{"formula": "Ag1 Mn1 O8 Se2", "sg": "C2/m", "xc": "r2SCAN", "oxygen 2p occupation number per atom": 4.9, "occupied O 2p band center relative to the valence band maximum [eV]": -4.00}
{"formula": "Pd1 Pt2 Ti5", "sg": "P-4m2", "xc": "r2SCAN", "unscreened plasma energy of the conduction electrons [eV]": 3.19, "minimum principal-axis bare plasma energy ħω_p,min [eV]": 2.47, "lowest plasmon frequency [eV]": 12.26, "plasmonic figure of merit −ε′/ε″ at 633 nm": 0.21, "solar absorptance at zero transmittance [%]": 39, "visible transmittance T_vis at a film thickness of 10 nm [%]": 25}
{"formula": "Mo1 Rh5", "sg": "Cmmm", "xc": "r2SCAN", "average Bader volume of Mo [Å³]": 12.2, "average Bader volume of Rh [Å³]": 14.3}
{"formula": "Au6 Pd1", "sg": "P4/mmm", "xc": "r2SCAN", "palladium 4d occupation number per atom": 9.5, "palladium 4d band centre (filled states only, Fermi level at zero) [eV]": -2.14, "gold 5d occupation number per atom": 9.8, "gold 5d band centre (filled states only, Fermi level at zero) [eV]": -3.99}
{"formula": "Fr2MoOCl5", "sg": "I4mm", "xc": "r2SCAN+U+rVV10", "magnitude of the Mo spin magnetic moment with spin-orbit coupling [Bohr magnetons]": 0.42}
{"formula": "Hf1 O6 V2", "sg": "Cm", "xc": "r2SCAN+U", "NN V–O separation [angstrom]": 1.76, "NN Hf–O separation [angstrom]": 2.07}
{"formula": "MgZr5Sb3", "sg": "P63/mcm", "xc": "r2SCAN", "electric field gradient Vzz at Mg [×10²¹ V/m²]": -1.26, "quadrupole asymmetry parameter for magnesium": 0.00, "magnitude of the Mg quadrupole coupling constant [MHz]": 6.07, "highest nuclear quadrupole resonance frequency of magnesium [MHz]": 1.82, "electric field gradient Vzz at Sb [×10²¹ V/m²]": -3.31, "quadrupole asymmetry parameter for antimony": 0.47}
{"formula": "Ag2 Cu1 La8", "sg": "C2/m", "xc": "r2SCAN", "formation energy from the elements [eV/atom]": -0.12}
{"formula": "Ga2 In5 Zr4", "sg": "P2/m", "xc": "r2SCAN", "zirconium 4d occupation number per atom": 3.2, "zirconium 4d band centre (filled states only, Fermi level at zero) [eV]": -2.08, "indium 5s occupation number per atom": 1.0, "indium 5s band centre (filled states only, Fermi level at zero) [eV]": -6.23, "indium 5p occupation number per atom": 2.1, "indium 5p band centre (filled states only, Fermi level at zero) [eV]": -3.23}
{"formula": "CaFeRuB2", "sg": "I-4m2", "xc": "r2SCAN", "average interband contribution to Im(ε) in the 800–2500 nm range": 24}
{"formula": "TiCuGe", "sg": "Pnma", "xc": "r2SCAN", "absorptive part of the interband relative permittivity at 0.5 eV": 50, "absorptive part of the interband relative permittivity at 0.75 eV": 23, "absorptive part of the interband relative permittivity at 1 eV": 24, "absorptive part of the interband relative permittivity at 1.25 eV": 29, "absorptive part of the interband relative permittivity at 1.5 eV": 26, "absorptive part of the interband relative permittivity at 2 eV": 19}
{"formula": "Co6 Hf5 Zr1", "sg": "Immm", "xc": "r2SCAN", "ρ × λ (worst axis) [×10⁻¹⁶ Ω m²]": 15.5, "degree of transport spin polarisation [%]": 53}
{"formula": "C13H15NO5", "sg": "P-1", "xc": "HSE06", "theoretical minimum direct energy gap [eV]": 3.50, "theoretical band gap with SOC [eV]": 3.41}
{"formula": "In3 Ti4 W1", "sg": "P4/mmm", "xc": "r2SCAN", "remark": "metallic, and in good metals electrons carry most of the heat", "Wiedemann–Franz electronic thermal conductivity at 300 K [W m-1 K-1]": 8.5, "B/G": 2.10, "vl [km s⁻¹]": 4.75, "transverse sound velocity [km s⁻¹]": 2.56, "Debye-averaged speed of sound [km s⁻¹]": 2.86, "θ_Debye [K]": 323, "lower limit of lattice thermal conductivity [W m-1 K-1]": 0.79}
{"formula": "O2 Pb1 Rb2", "sg": "P-1", "xc": "HSE06", "theoretical minimum direct energy gap [eV]": 2.70, "theoretical band gap with SOC [eV]": 2.69, "theoretical spin-orbit-corrected direct band-gap energy [eV]": 2.69}
{"formula": "Gd1 Ir1 O6 Sr2", "sg": "P2_1/c", "xc": "r2SCAN", "D(EF) [per eV per atom]": 0.31}